DFT results

When the band of the antisymmetric C-H stretch of CH3 bonded to Si (6 modes per cell) at the reacting site after the step O-H* + SiMe3(NMe2) → O-SiMe3* + HNMe2 on dehydrated surface of amorphous SiO2 with strained, exposed silicon sites and free OH groups at 1.4 nm⁻² (cell covering 1.5 square nanometres) is calculated with r2SCAN+rVV10 (remark: such values missed their lab check in r2SCAN+rVV10; one small patch, and a learned potential made the glass; the product may have lower forms), the intensity-weighted mean harmonic frequency is 3101 1/cm, the Morse-estimated fundamental ν01 is 2974 1/cm and the harmonic wavenumber after deuteration (H → D) is 2293 1/cm.

When the band of the symmetric C-H stretch of CH3 bonded to Si (9 modes per cell) on CH3–Si(111) with one CH3 on every atop site (cell covering 1.2 square nanometres) is calculated with rev-vdW-DF2, the intensity-weighted mean harmonic frequency is 2946 1/cm.